crystal, functional, remark, result, measured
W(100) (Im-3m) on a SiO2(001) (I-42d) substrate, r2SCAN+rVV10 with HSE06 band edges, this method failed a lab check: a barrier's change between two metals on one substrate, n-type SBH 2.92 eV; p-type SBH 4.91 eV, "W on SiO2 (amorphous): Schottky barrier for electrons 3.6 eV (film, 300 K, photoelectric threshold, metal into oxide, internal photoemission)"
TaTe4(100) (P4/mcc) on a Sr3SiO5(101) (P4/ncc) substrate, r2SCAN+rVV10 with HSE06 band edges, this method failed a lab check: a barrier's change between two metals on one substrate, n-type SBH 3.63 eV; p-type SBH 1.98 eV, -
Fe(110) deposited on Y2O3(110), r2SCAN+rVV10 with HSE06 band edges, -, n-type SBH 2.13 eV, -
NdCd(110) (Pm-3m) on an InGaN2(100) (Pmc21) [wurtzite (11-20)] substrate, r2SCAN+rVV10 with HSE06 band edges, this method failed a lab check: a barrier's change between two metals on one substrate; 4f levels left out, n-type SBH 0.358 eV; p-type SBH 1.24 eV, -
"Au(111) (Fm-3m) on a Ba2CaWO6(101) (I4/m) substrate, fit 3", r2SCAN+rVV10 with HSE06 band edges, this method failed a lab check: a barrier's change between two metals on one substrate, n-type SBH 3.48 eV; p-type SBH 0.762 eV, -
Mg(0001) on Hf-ended SrHfO3(101) (orthorhombic perovskite structure), r2SCAN+rVV10 with HSE06 band edges, -, n-type SBH 1.39 eV, -
Ca(100) (Fm-3m) on a CaCO3(10-14) (R-3c) substrate, r2SCAN+rVV10 with HSE06 band edges, this method failed a lab check: a barrier's change between two metals on one substrate, n-type SBH 1.30 eV; p-type SBH 5.84 eV, -
Cu(111) deposited on polar orthorhombic hafnia-structured HfO2(110), r2SCAN+rVV10 with HSE06 band edges, -, n-type SBH 2.81 eV, -
Ag(110) (Fm-3m) on a GdScO3(001) (Pnma) substrate, r2SCAN+rVV10 with HSE06 band edges, this method failed a lab check: a barrier's change between two metals on one substrate; 4f levels left out, n-type SBH 3.89 eV; p-type SBH 2.40 eV, -
Sc5Si3 on Si(001), r2SCAN with HSE06 band edges, -, n-type SBH 0.170 eV; p-type SBH 0.949 eV, -
Pt(111) (Fm-3m) on a CdSnAs2(110) (I-42d) substrate, r2SCAN+rVV10 with HSE06 band edges, this method failed a lab check: a barrier's change between two metals on one substrate, n-type SBH -0.430 eV; p-type SBH 0.621 eV, -
Mn2Au(001) (I4/mmm) on a MgAl2Se4(0001) (R-3m) substrate, r2SCAN+rVV10 with HSE06 band edges, this method failed a lab check: a barrier's change between two metals on one substrate, n-type SBH -0.242 eV; p-type SBH 2.20 eV, -
Os on top of ZnTe(110), r2SCAN with HSE06 band edges, this method failed a lab check: a barrier's change between two contacts on one III–V crystal; this method failed a lab check: a barrier's change between two nitrides or other such compounds on Si or Ge, n-type SBH 1.87 eV; p-type SBH 0.0935 eV, -
TiN(100) (Fm-3m) on a MgRh2O4(100) (Fd-3m) substrate, r2SCAN+rVV10 with HSE06 band edges, this method failed a lab check: a barrier's change between two metals on one substrate, n-type SBH 1.98 eV; p-type SBH 1.14 eV, -
VS2/1L MoTe2, r2SCAN+rVV10 with HSE06 band edges, "this method failed a lab check: a barrier's change between two contacts, against spectra", n-type SBH 1.31 eV; p-type SBH 0.0638 eV, -
Au(111) deposited on BaO-terminated BaZrO3(001), r2SCAN+rVV10 with HSE06 band edges, -, n-type SBH 3.13 eV, -
Nb(110) (Im-3m) on a SrZrO3(001) (Pnma) substrate, r2SCAN+rVV10 with HSE06 band edges, this method failed a lab check: a barrier's change between two metals on one substrate, n-type SBH 0.815 eV; p-type SBH 4.49 eV, -
"Au(111) (Fm-3m) on a RbLuO2(10-14) (R-3m) substrate, fit 2", r2SCAN+rVV10 with HSE06 band edges, this method failed a lab check: a barrier's change between two metals on one substrate, n-type SBH 3.29 eV; p-type SBH 1.88 eV, -
Ta5Si3 on top of Si(100), r2SCAN with HSE06 band edges, -, n-type SBH 0.471 eV; p-type SBH 0.648 eV, -
"Pm-3m ScRh3(100) on Pnnm FeAs2(101), fit 2", r2SCAN+rVV10 with HSE06 band edges, this method failed a lab check: a barrier's change between two metals on one substrate, n-type SBH 0.604 eV; p-type SBH 0.719 eV, -
Re(0001) (P63/mmc) on a Ga2O3(0001) (R-3c) substrate, r2SCAN+rVV10 with HSE06 band edges, this method failed a lab check: a barrier's change between two metals on one substrate, n-type SBH 0.598 eV; p-type SBH 4.04 eV, -
TiGe2 on top of InGaAs2(110), r2SCAN with HSE06 band edges, this method failed a lab check: a barrier's change between two contacts on one III–V crystal; this method failed a lab check: a barrier's change between two nitrides or other such compounds on Si or Ge, n-type SBH 0.00407 eV; p-type SBH 0.515 eV, -
Re(0001) deposited on HfSiO4(100), r2SCAN+rVV10 with HSE06 band edges, -, n-type SBH 2.81 eV, -
Hf3Ge(100) (P42/n) on an AlGa3N4(010) (Cm) [wurtzite (11-20)] substrate, r2SCAN+rVV10 with HSE06 band edges, this method failed a lab check: a barrier's change between two metals on one substrate, n-type SBH 1.43 eV; p-type SBH 2.30 eV, -
Re(10-10) (P63/mmc) on a ZnSiO3(100) (C2/c) substrate, r2SCAN+rVV10 with HSE06 band edges, this method failed a lab check: a barrier's change between two metals on one substrate, n-type SBH 1.91 eV; p-type SBH 3.64 eV, -
WSi2(001) (I4/mmm) on a CuAlS2(101) (I-42d) substrate, r2SCAN+rVV10 with HSE06 band edges, this method failed a lab check: a barrier's change between two metals on one substrate, n-type SBH 1.68 eV; p-type SBH 1.45 eV, -
P-6m2 NbN(10-10) on Fm-3m GeTe(100), r2SCAN+rVV10 with HSE06 band edges, this method failed a lab check: a barrier's change between two metals on one substrate, n-type SBH 0.653 eV; p-type SBH -0.371 eV, -
TiC(100)/1L antimonene, r2SCAN+rVV10 with HSE06 band edges, "this method failed a lab check: a barrier's change between two contacts, against spectra", n-type SBH 0.840 eV; p-type SBH 0.629 eV, -
P6/mmm SrAg5(10-10) on I41/a BaMoO4(101), r2SCAN+rVV10 with HSE06 band edges, this method failed a lab check: a barrier's change between two metals on one substrate, n-type SBH 0.332 eV; p-type SBH 5.19 eV, -
C2/c Cu6Sn5(001) on P-4m2 HgCdTe2(100) [zincblende (110)], r2SCAN+rVV10 with HSE06 band edges, this method failed a lab check: a barrier's change between two metals on one substrate, n-type SBH -0.120 eV; p-type SBH 0.552 eV, -
Fd-3m Ti2C(111) on Fddd Ag2SeO4(001), r2SCAN+rVV10 with HSE06 band edges, this method failed a lab check: a barrier's change between two metals on one substrate, n-type SBH 0.279 eV; p-type SBH 1.76 eV, -
monolayer WSi2N4 on Ta(110), r2SCAN+rVV10 with HSE06 band edges, "this method failed a lab check: a barrier's change between two contacts, against spectra", n-type SBH 1.26 eV; p-type SBH 1.44 eV, -